compound  space group  functional  G-modulus [GPa]  Young's modulus [GPa]  ν  calculated density [g/cc]  bulk modulus [GPa]  universal anisotropy index A^U
Ba2Pt6GaSb  C2/m  DFT-r2SCAN  35.3  94.5  0.34  11.8  97.6  0.31
Ba4Pd3Ag intermetallic  No. 25  DFT-r2SCAN  13.7  35.8  0.30  6.34  30.4  0.23
ZrTiB4 (zirconium titanium boride)  No. 191  DFT-r2SCAN  251  564  0.12  5.37  249  0.15
SrRu2SiP  No. 107  DFT-r2SCAN  69.6  164  0.18  6.43  69.5  1.5